| Compound | Space group | System | Method | Remark | Result |
|---|---|---|---|---|---|
| Hf$_6$MoAl | I4/mmm, tetragonal | - | HSEsol | - | mean density of states in a window of roughly ±0.2 eV centred on E$_F$ 0.583 states/eV per atom |
| (11$\bar{2}$0) Y$_4$PdCu$_2$Zn surface | R$\bar{3}$m, rhombohedral | film thickness 12.2 Å | HSE06 hybrid DFT | - | mean density of states in a window of roughly ±0.2 eV centred on E$_F$ 0.606 states/eV per atom |
| WMoCr | P4/nmm | (100) surface, 7.6 Å film | HSE06 hybrid DFT | - | mean density of states in a window of roughly ±0.2 eV centred on E$_F$ 0.576 states/eV per atom |
| Mn$_4$Al$_3$ | I4/mmm, tetragonal | - | HSE06 hybrid DFT | - | mean density of states in a window of roughly ±0.2 eV centred on E$_F$ 0.521 states/eV per atom |
| (010) Ni$_3$AgSn$_2$Sb surface | Cm, monoclinic | film thickness 6.2 Å | GAM | - | mean density of states in a window of roughly ±0.2 eV centred on E$_F$ 0.522 states/eV per atom |
| (10$\bar{1}$0) YCuZn surface | P$\bar{6}$2m, hexagonal | film thickness 12.2 Å | r2SCAN meta-GGA | doubtful | mean density of states in a window of roughly ±0.2 eV centred on E$_F$ 0.869 states/eV per atom |
| Nb2WMo6 | C2/m | - | HSE03 | - | mean density of states in a window of roughly ±0.2 eV centred on E$_F$ 0.432 states/eV per atom |
| TiNi2Al5 | I4/mmm | - | DFT-LDA | - | mean density of states in a window of roughly ±0.2 eV centred on E$_F$ 0.311 states/eV per atom |
| Cu4Si | I4/m | (110) surface, 4.0 Å film | DFT (PBEsol) | - | mean density of states in a window of roughly ±0.2 eV centred on E$_F$ 0.499 states/eV per atom |
| (10$\bar{1}$0) La$_6$GaSn$_2$ surface | P$\bar{6}$2m, hexagonal | film thickness 21.2 Å | r2SCAN meta-GGA | - | mean density of states in a window of roughly ±0.2 eV centred on E$_F$ 1.221 states/eV per atom |
| Nb3B4 | Immm | (100) surface, 7.8 Å film | r2SCAN meta-GGA | - | mean density of states in a window of roughly ±0.2 eV centred on E$_F$ 0.274 states/eV per atom |
| (110) inverse Heusler Mn$_2$CoGa surface | - | film thickness 6.0 Å | DFT (PBEsol) | doubtful | mean density of states in a window of roughly ±0.2 eV centred on E$_F$ 0.957 states/eV per atom; spin polarization near E$_F$ 14.60 %; maximum site-projected spin moment 3.278 μB |
| (100) TaNbIn surface | I4mm, tetragonal | film thickness 5.2 Å | N12 | - | mean density of states in a window of roughly ±0.2 eV centred on E$_F$ 1.028 states/eV per atom |
| (100) WRu$_3$ surface | I4/mmm, tetragonal | film thickness 9.5 Å | AM05 | - | mean density of states in a window of roughly ±0.2 eV centred on E$_F$ 1.008 states/eV per atom |
| (100) ScRh$_2$Si$_2$ surface | I4/mmm, tetragonal | film thickness 7.9 Å | HSE03 | - | mean density of states in a window of roughly ±0.2 eV centred on E$_F$ 0.377 states/eV per atom |
| Ca$_2$Pd$_2$In$_3$ | C2/m, monoclinic | - | r2SCAN+D3(BJ)-ATM | - | mean density of states in a window of roughly ±0.2 eV centred on E$_F$ 0.399 states/eV per atom |